Simulation summary

According to DFT (PBEsol), Ca2CdO3 [C2/m] has a total energy with respect to the Immm-ordered phase of 0.797 meV per atom and a hole effective mass m_h* harmonically averaged over directions of 1.335 m_e.

According to vdW-DF-cx, MgSn2Se3 [C2/m] (Imm2 order) (remark: doubtful: it includes the strain energy of another functional's geometry) has a total energy with respect to the Immm-ordered phase of 0.107 meV per atom.

According to r2SCAN meta-GGA, ordered HfSn0.5Ge0.5O4 [Imm2] has a total energy with respect to the Immm-ordered phase of 24.94 meV per atom.